First-principles data

r2SCAN+rVV10 gives La8SbAs3Te4 (space group R-3m) a bulk modulus B of 64 GPa. r2SCAN predicts that Y6As2TeS3 (space group C2/m) has a bulk modulus B of 84 GPa.